Calculations on the recoil ejection of Zn from the surface of reconstructed amorphous InGaZnO4 with OH, then OH replaced by Cl at 3.4 per nm² (θ = 0° kick along the outward normal to Zn, anchored by 3 Zn-O and 1 Zn-Cl bonds, 1.79 Å below the highest atom, 1.16 nm² cell, 0 K) with DFT-r2SCAN (remark: a learned potential made the glass) yield a mean length of its Zn-O bonds to the surface (before the kick) of 1.98 Å, a length of its Zn-Cl bond to the surface (before the kick) of 2.32 Å, a Bader charge of the kicked Zn (before the kick) of 1.25 e, a mean Bader charge of the Cl bonded to it (before the kick) of -0.60 e and a mean Bader charge of the O bonded to it (before the kick) of -1.26 e.